crystal  space group  system  theory  remark  result
MgNiFe4O8  R3m  -  DFT (PBEsol)  doubtful: the cells may be in different spin or electronic states, so their differences needn't come from the stated change  DOS near EF (about ±0.4 eV) 0.640 states/eV per atom; electron spin polarization in an energy window around EF -94.09 %; largest local spin magnetic moment μ_spin 3.369 μ_B
Be₂Pb₂As₃P  R3m, #160  -  DFT (PBE)  doubtful: it includes the strain energy of another functional's geometry  heat of formation 0.09 eV per atom
SnSi₄C₅  R3m, #160  -0.8% uniaxial strain along [0001]  DFT (PBE)  -  volume per atom 11.5 Å^3/atom
NiO  R-3m  -1.2% uniaxial strain along [0001]  revPBE  -  total magnetic moment per atom 0.00 Bohr magnetons per atom